[the study of doping limits (r2SCAN, against HSE06's band edges)] La2(SeO3)3 [Pnma]: depth of the n-type pinning level below the bottom of the conduction band = 1.43 eV, p-type Fermi level limit above Ev = 1.13 eV
[an estimate of Ce³⁺'s light (r2SCAN+U ΔSCF and a learned potential's force constants)] RbGdHgS₃ [Cmcm, no. 63]: Ce(III) luminescence Stokes shift (est.) = 0.12 eV, estimated bandwidth of each component of the Ce³⁺ emission doublet at 300 K = 138 meV
[r2SCAN+rVV10] Nd₅As₂O₁₀Cl [C2/m, no. 12]: energy separation to the next conduction band at the CBM = 0.41 eV, minimum energy spacing between the highest and second-highest valence bands near the band edge = 0.21 eV, smallest principal effective mass of holes = 2.75 m₀, highest hole effective mass in any crystal direction = 6.13 m₀, splitting between the spin-up and spin-down valence band maxima = 0.00 eV, VB1–VB2 splitting at the VBM = 0.42 eV
[r2SCAN+rVV10] Na2MnO3 [C2/m]: mass density = 4.06 g/cc, energy relative to the most stable decomposition products = -79 meV/atom, energy of cohesion = 4.42 eV/atom
[r2SCAN+rVV10] ZnBeO₂ [I4̄2d, no. 122]: mass density = 4.96 g/cc, energy relative to the most stable decomposition products = 38 meV/atom, energy of cohesion = 5.12 eV/atom
[RPBE] Sr₃Ag₂Ge₃ [Cmcm, no. 63], (100) surface plane: ΔE_CO* (RPBE) = -0.78 eV
[r2SCAN+rVV10] CuHg₂BSe₄ [I4̄2m, no. 121]: modulus of rigidity (G) = 20 GPa, E-modulus = 54 GPa
[G0W0 with spin-orbit coupling] ordered ZnGeAs₁.₅P₀.₅ [C2, no. 5]: computed band-gap energy = 1.31 eV
[r2SCAN+rVV10] CdC5N4H5Cl3 [P21/c]: modulus of rigidity (G) = 7 GPa, E-modulus = 19 GPa
[r2SCAN+rVV10] La₃SiBr₃ [I4₁32, no. 214]: mass density = 5.05 g/cc, energy relative to the most stable decomposition products = -43 meV/atom, energy of cohesion = 4.85 eV/atom, N(EF) = 0.39 per eV per atom
[r2SCANh] ordered Ag₂Hg₀.₁₂₅Zn₀.₈₇₅SiSe₄ [I4̄, no. 82]: V/N = 24.3 Å3/atom
[DFT-r2SCAN] Gd3Ga5O12 [Ia-3d], interstitial Fe: ΔV on adding one Fe atom = 19.6 Å3, Fe-induced change in net cell magnetic moment (one atom added) = 2 μB
[DFT-r2SCAN] V₃CS [Cmcm, no. 63], spin-restricted: V/N = 11.2 Å3/atom
[the study of a defect (r2SCAN, against HSE06's band edges)] BaCa₆O(PO₄)₄ [R3̄m, no. 166], Li in an interstitial position: defect formation enthalpy at mid-gap EF under the growth conditions most favourable to the defect = 0.72 eV, midgap interstitial formation energy E_form relative to the elemental phase = -0.44 eV
[r2SCAN+rVV10] SiTe [P3̄m1, no. 164]: V/N = 25.8 Å3/atom
[DFT-r2SCAN] SrMg₅Al₂ [Immm, no. 71], (001) surface plane: specific surface energy = 0.79 J m-2
[DFT-HSE06] Nd₃TaO₄Cl₆ [P6₃/m, no. 176] (remark: 4f levels left out): computed smallest direct gap = 5.12 eV
[HSE06+D3] Ag₂CdSiSe₄ [I4̄2m, no. 121]: net magnetic moment μ = 0.00 μ_B/atom
[DFT-r2SCAN] Ta11WSi24 [C2]: V/N = 14.3 Å3/atom
[r2SCAN+rVV10] Hg₈Cd₃WTe₈S₄ [Cm, no. 8]: mass density = 7.27 g/cc, energy relative to the most stable decomposition products = 222 meV/atom, energy of cohesion = 2.27 eV/atom, N(EF) = 0.14 per eV per atom
[r2SCAN+rVV10] Sb4As2Se3 [C2/m], (20-1) surface: specific surface energy = 0.30 J m-2
[DFT-r2SCAN] ScZr₄N₅ [I4/m, no. 87]: elongation ratio of the Wulff shape = 1, flatness of the equilibrium crystal habit = 1, weighted surface energy γ̄ (Wulff shape) = 1.58 J m-2, E_f of a 5 nm nanoparticle = -1.838 eV/atom, particle sphericity from the Wulff construction = 0.81
[r2SCANh] ordered Ga₂GeTe₀.₁₂₅S₀.₈₇₅ [I4̄, no. 82]: computed band-gap energy = 1.47 eV
[DFT-r2SCAN] BaDyCuTe₃ [Cmcm, no. 63]: E_form = -1.48 eV/atom